DFT results

compound & case & theory & remark & atoms-in-molecules (AIM) charge on Sn [e] & net spin moment [μ_B] \\
\hline
Sn-atom interstitial in amorphous SiCN:H film material with hydrogen concentration of 21 at.% & in the +2 charge state, mean over the most stable site of each cell & r²SCAN & the glass is a bond-switching model; the guest binds to a flaw of the glass in some cells & 1.25 & 0.0 \\
Sn interstitial in a-Ta$_{2}$O$_{5}$ & in the +3 charge state, mean over the most stable site of each cell & r²SCAN & a learned potential made the glass & 2.04 & 1 \\